monoclinic LiO₆Si₂V (001) [C2/c], thickness t = 9.9 Å by HISS -> maximum site-projected spin moment 1.618 Bohr magnetons
monoclinic ordered Hg₀.₂Zn₀.₈S₀.₆Te₀.₄ [Cm], V_Zn× (next to 4 S), 30-atom simulation cell by DFT-PBEsol -> average outward relaxation of the first-neighbor shell around the defect 0.015 angstrom, displacement d_max of the most displaced host atom 0.170 angstrom
cubic CoFe₂Ge [F-43m], Cu_Fe (next to 4 Fe and 4 Ge), Cu doping level: 25% by DFT (r2SCAN) -> average distance from the dopant site to its 8 nearest neighbors 2.509 angstrom, ΔV_atom/V_atom 2.628 %
monoclinic Hf₁₃Re₂Te₁₀ [C2/m], dopant pair: middle by rVV10 (remark: doubtful) -> pair interaction energy (negative = attractive) 0.366 eV
tetragonal La₂MgY (110) [P4mm], thickness t = 7.8 Å by MS-B86bl (remark: doubtful: it includes the strain energy of another functional's geometry) -> surface energy per unit area 0.79 J/m^2
Pd15AuIn4 [P4/mmm], neutral Pd vacancy (site 5 of 6), 40-atom cell by DFT-PBEsol -> density of states within about 0.4 eV of the Fermi energy 0.798 states/eV per atom
monoclinic ordered Sn₀.₂₅Ge₀.₁₈₇₅Si₀.₅₆₂₅ [Pm], Geᵢ×, 32-atom cell, μ_i = μ_i(pure element) by hybrid DFT (HSE06) (remark: doubtful: it includes the strain energy of another functional's geometry) -> E_form 3.75 eV
Cu2ZnSnSe4 [I-42m], Ge substituting for Se, 1 in 16 by hybrid DFT (HSE06) (remark: doubtful: it includes the strain energy of another functional's geometry) -> substitutional energy 2.83 eV